First-principles data

| Crystal | System | Theory | Remark | IP [eV] |
|---|---|---|---|---|
| Li$_{3}$Ga$_{2}$FeS$_{6}$ | nanosheet | HSE06 | not the ground state | 7.4 |
| WSeTe | nanosheet, biaxial in-plane strain ε = +3% | PBEsol | doubtful | 4.8 |
| W$_{2}$Mo$_{2}$S$_{5}$Se$_{3}$ | nanosheet, uniaxial strain ε$_{yy}$ = +3.6%, y in-plane and ⊥ shortest lattice vector | LDA | doubtful | 5.5 |
| WMoSe$_{4}$ | nanosheet | PBEsol | - | 5.0 |
| CdI$_{2}$ | nanosheet, biaxial in-plane strain ε = -1.5% | HSE06@PBE | - | 6.7 |
| TiSSe | nanosheet | WC | doubtful | 6.3 |
| Bi$_{2}$Te$_{3}$ | nanosheet | PBE | - | 5.4 |
| Hf$_{2}$Sn$_{2}$TeS$_{3}$Se$_{4}$ | nanosheet | r2SCAN | - | 6.2 |
| Sb$_{4}$S$_{3}$SeTe$_{2}$ | nanosheet, uniaxial strain ε$_{yy}$ = -1.2%, y in-plane and ⊥ shortest lattice vector | HSE06@PBE | doubtful | 5.4 |
| RbNbCl$_{6}$ | nanosheet | HSE06@PBE | - | 8.6 |
| SnSSe | sheet | r²SCAN+rVV10 | doubtful | 6.5 |
| GeSb$_{2}$Te$_{4}$ | nanosheet | HSE06@PBE | doubtful | 5.4 |
| HfO$_{2}$ | nanosheet, at the lattice parameters of PtO$_{2}$ | optB88-vdW | - | 8.5 |
| HfSnS4 | sheet | HSE03 | - | 7.1 |
| Sn$_{2}$S$_{3}$Se | nanosheet | HSE06 | doubtful | 6.8 |
| BN | nanosheet, biaxial in-plane strain ε = +1.5% | PBEsol | - | 5.9 |
| RbI | nanosheet | HSEsol | - | 6.4 |
| HfSnO$_{4}$ | nanosheet | PBEsol | - | 8.1 |
| GeTe | nanosheet | r2SCAN | - | 4.3 |
| W$_{2}$S$_{3}$Se | nanosheet, at the lattice parameters of Ti$_{2}$S$_{3}$Se | PBEsol | doubtful | 5.2 |
| GaTe | nanosheet | LDA | - | 5.2 |
| Sn$_{2}$SeS | nanosheet, at the lattice parameters of Ge$_{2}$SeS | LDA | - | 4.4 |
| SnO$_{2}$ | nanosheet | PBE+D3(BJ) | - | 8.4 |
| SnPtSe2S2 | sheet, +1.5% biaxial strain in its plane | HSE06@PBE | - | 6.0 |